Computed values

Calculations on a 2D sheet of Cr2I2ClBr3 with MACE-MPA-0 (machine-learned potential) (remark: doubtful: the cell and its end members may not have kept one structure) yield a ΔE_mix vs. isostructural 2D Cr2Cl3Br3 and 2D Cr2I3Br3 of 4.109 meV atom⁻¹.